{"formula": "BaHgSe2", "sg": "No. 38", "xc": "r2SCAN meta-GGA", "formation energy from the elements [eV/atom]": -1.4}
{"formula": "V6MoW3", "sg": "No. 38", "xc": "optB88-vdW", "remark": "doubtful: it includes the strain energy of another functional's geometry", "formation energy from the elements [eV/atom]": -0.1}
{"formula": "ZrRuAl2", "sg": "F-43m", "xc": "DFT-LDA", "formation energy from the elements [eV/atom]": -0.5}
{"formula": "Mg2MoPt3", "sg": "P4/mmm", "xc": "DFT (PBEsol)", "formation energy from the elements [eV/atom]": -0.6}
{"formula": "Ag2CdSnS2Se2", "sg": "No. 42", "xc": "r2SCAN+SOC", "remark": "doubtful: it includes the strain energy of another functional's geometry", "formation energy from the elements [eV/atom]": -0.4}
{"formula": "Ga5P3AsSb", "sg": "No. 160", "xc": "DFT-LDA", "remark": "doubtful: it includes the strain energy of another functional's geometry", "formation energy from the elements [eV/atom]": -0.3}
{"formula": "Pb2SiC", "sg": "No. 156", "xc": "r2SCAN meta-GGA", "formation energy from the elements [eV/atom]": 0.6}
{"formula": "Al3PO7", "sg": "No. 160", "xc": "r2SCAN meta-GGA", "formation energy from the elements [eV/atom]": -3.0}
{"formula": "BaGeP2S8", "sg": "No. 12", "xc": "TM", "formation energy from the elements [eV/atom]": -0.6}
{"formula": "V2Mo", "sg": "No. 139", "xc": "r2SCAN+SOC", "formation energy from the elements [eV/atom]": -0.1}
{"formula": "SrPb3S4", "sg": "No. 65", "xc": "PET-OMat-S (machine-learned potential)", "formation energy from the elements [eV/atom]": -1.0}
{"formula": "CaAl2O4", "sg": "P21/m", "xc": "rMS-RPBEl", "formation energy from the elements [eV/atom]": -2.9, "measured": "CaAl2O4 (amorphous): formation enthalpy -545 kcal/mol (298 K, glass)"}
{"formula": "Cs2AuCl", "sg": "No. 123", "xc": "SevenNet-l3i5 (machine-learned potential)", "formation energy from the elements [eV/atom]": -1.1}
{"formula": "KAgZnSeS", "sg": "No. 2", "xc": "WC", "formation energy from the elements [eV/atom]": -0.7}
{"formula": "MgLa2O4", "sg": "No. 74", "xc": "BEEF-vdW", "formation energy from the elements [eV/atom]": -3.2}
{"formula": "normal spinel MgIn2O4", "xc": "HSE06 hybrid DFT", "formation energy from the elements [eV/atom]": -2.0}
{"formula": "CsRbMg2P2", "sg": "No. 99", "xc": "PET-MAD-S 1.6 (machine-learned potential)", "formation energy from the elements [eV/atom]": -0.8}
{"formula": "CsRb3S2", "sg": "No. 115", "xc": "DFT (PBEsol)", "formation energy from the elements [eV/atom]": -1.0}
{"formula": "P4SeTe5", "sg": "No. 12", "xc": "DFT (PBEsol)", "formation energy from the elements [eV/atom]": 0.1}
{"formula": "LiInCu4", "sg": "No. 216", "xc": "PET-OMAD-S (machine-learned potential)", "formation energy from the elements [eV/atom]": -0.1}
{"formula": "Ta2NbWMo2", "sg": "No. 65", "xc": "r2SCAN meta-GGA", "formation energy from the elements [eV/atom]": -0.1}
{"formula": "In2BNAs2", "sg": "No. 8", "xc": "DFT-LDA", "formation energy from the elements [eV/atom]": -0.2}
{"formula": "BaTaO3", "sg": "P4/mmm", "xc": "N12", "formation energy from the elements [eV/atom]": -2.8}
{"formula": "NaZnAs", "sg": "No. 187", "xc": "HSE06 hybrid DFT", "remark": "doubtful: it includes the strain energy of another functional's geometry", "formation energy from the elements [eV/atom]": -0.5}